| Crystal | Space group | System | Theory | Remark | Result |
|---|---|---|---|---|---|
| AuScO₂ | P6₃/mmc | +3% biaxial strain in the (0001) plane, other dimensions held | DFT (PBEsol) | - | longest O–X distance (X = first-shell neighbor) 2.147 angstrom |
| RuIr2VO8 | Cmm2 | - | DFT (PBE) | - | magnetic moment 0.1 Bohr magnetons per atom |
| VOCl (vanadium(III) oxychloride) | - | sheet, +2% biaxial strain in its plane | DFT (PBEsol) | - | calculated Eg 0.0 eV |
| TiSi₅C₆ | R3 | - | DFT (PBE) | - | calculated minimum direct energy gap 2.091 eV |
| ordered W₀.₇₅Mo₀.₂₅Te₂ | P6̄m2 | +2.4% uniaxial strain along [11-20], other dimensions held | rev-vdW-DF2 | - | calculated Eg 0.7 eV |
| CoCu₃Al₃ | R3m | - | DFT-LDA | doubtful: it includes the strain energy of another functional's geometry | formation enthalpy -0.1 eV atom⁻¹ |
| YLuCl₆ | - | sheet, +1.5% biaxial strain in its plane | r2SCAN meta-GGA | - | conduction band minimum below the vacuum level 3.0 eV |
| ordered Cd₀.₂Zn₀.₈Se | I4̄m2 | +2.4% biaxial strain in the (001) plane, other dimensions held | Stillinger-Weber (force field) | - | ΔE vs. the undeformed cell 12.46 meV per atom; average in-plane stress (tensile positive) 3.409 GPa |
| CdSnF₆ | R3̄ | +4.5% biaxial strain in the (0001) plane | DFT-LDA | doubtful: it relaxed to a cell whose proportions differ from the given one's by over 8% | ΔE vs. the undeformed cell 5.563 meV per atom; average in-plane stress (tensile positive) 1.437 GPa |
| ordered GaSb₀.₇₅As₀.₂₅ | Amm2 | at 1.5 GPa | PET-OMat-S (machine-learned potential) | - | volume 28 Å³/atom |
| CuAlPBr | - | sheet, -0.5% biaxial strain in its plane | r2SCAN meta-GGA | doubtful | average DOS within approximately ±0.2 eV of the Fermi level 0.461 states/eV per atom |
| TiNbO₄ | Cmmm | +2% uniaxial strain along [001] | DFT (PBE) | - | average DOS within approximately ±0.2 eV of the Fermi level 0.653 states/eV per atom; ΔE vs. the undeformed cell 3.605 meV per atom; axial stress under uniaxial loading (tensile positive) 5.106 GPa |
| MgCd₂Te₃ | P3m1 | +1% biaxial strain in the (0001) plane | PET-OMat-S+D3(BJ) (machine-learned potential) | - | volume 34 Å³/atom |
| LiLaSb₂ | P4/nmm | - | PET-MAD-S 1.6 (machine-learned potential) | - | volume 27 Å³/atom |
| CoNiTi₂O₆ | R3 | +3.6% uniaxial strain along [0001] | r2SCAN meta-GGA | not the ground state | magnetic moment 0.5 Bohr magnetons per atom |
| IrCo₂NiGe₄ | P4/mmm | - | DFT (PBEsol) | - | average DOS within approximately ±0.2 eV of the Fermi level 0.713 states/eV per atom |